Computed values

Within r2SCAN, Rb3BO3 (P21/c) is found to have an average volume per atom of 19.2 Å³/atom.
K3TlCl6 (P21/c) was studied in r2SCAN+rVV10, where its average volume per atom equals 29.4 Å³/atom.
Within r2SCAN, Fe2TaSi (Cmcm) is found to have an average volume per atom of 13.1 Å³/atom.
CrSbS2 (P21/m) was studied in r2SCAN, where its average volume per atom equals 21.1 Å³/atom.